Calculated properties

Crystal & Symmetry & Case & Functional & Remark & Highest zone-center phonon [cm-1] \\
\hline
SrYAl2 & Amm2 & - & HSE06 & doubtful: it relaxed to a cell whose proportions differ from the given one's by over 8%; without LO-TO splitting & 315 \\
Ta2Co & I4/mcm & -3% biaxial strain in the (001) plane & PET-OMAD-S (machine-learned potential) & without LO-TO splitting & 286 \\
InGa₃AlAs₂Sb₃ & Cm, no. 8 & at a pressure of 1.5 GPa & PBEsol & without LO-TO splitting & 331 \\
NbSn₃S₈ & P3̄m1, no. 164 & at a pressure of 0.5 GPa & HSE06+D3(BJ) & without LO-TO splitting & 359 \\
SrAuSb & P-6m2 & - & SevenNet-l3i5 (machine-learned potential) & without LO-TO splitting & 132 \\
TlAlS₂ & I4/mcm, no. 140 & - & PBEsol & without LO-TO splitting & 492 \\
alpha2-Ti₃Ga & - & - & PET-OMat-S (machine-learned potential) & without LO-TO splitting & 270 \\
RbLiZrF₆ & P312, no. 149 & - & r2SCAN & without LO-TO splitting & 576 \\
KTlSeS & Ima2, no. 46 & uniaxial [010] strain of +1.5% & r2SCAN & without LO-TO splitting & 271 \\
ZrCoPtZn & F4̄3m, no. 216 & keeping the ZrCoNiZn lattice & HSE06 & without LO-TO splitting & 269 \\
Ir2CuZn & C2/m & - & LDA & without LO-TO splitting & 264 \\
RhPS & P2₁3, no. 198 & - & PET-OMAD-S (machine-learned potential) & without LO-TO splitting & 440 \\
Nb₅Mo₃ & P4/mmm, no. 123 & at a pressure of 3 GPa & PBEsol & without LO-TO splitting & 261 \\
Cd6S5Te & P3m1 & - & PET-OMat-S (machine-learned potential) & without LO-TO splitting & 278 \\
NaLiSeO₄ & I4̄, no. 82 & - & LDA & doubtful: it relaxed to a cell whose proportions differ from the given one's by over 8%; without LO-TO splitting & 774 \\
CuAlSnSe₄ & I4̄, no. 82 & - & AM05 & without LO-TO splitting & 355 \\
GaAlN₂ & Cm, no. 8 & ε = +2.25% along [100], all other strain components zero & PBEsol & without LO-TO splitting & 681 \\
Zr3Ti3C4 & C2 & - & PET-OMAD-S (machine-learned potential) & without LO-TO splitting & 667 \\
CaAl₂GaSi & I4mm, no. 107 & keeping the BaAl₂GaSi lattice & r2SCAN & without LO-TO splitting & 289 \\
In₃BP₃As & Amm2, no. 38 & - & r2SCAN & without LO-TO splitting & 596 \\
SrZnO2 & Pnma & at 12 GPa & PET-MAD-S 1.6+D3(BJ) (machine-learned potential) & without LO-TO splitting & 639 \\
MnFe₂Ni₃ & P4/mmm, no. 123 & - & r2SCAN & without LO-TO splitting & 266 \\
Rh₄AgLi & Pmmm, no. 47 & - & r2SCAN & without LO-TO splitting & 524 \\
IrSi₂ & I4/mcm, no. 140 & - & LDA & without LO-TO splitting & 485 \\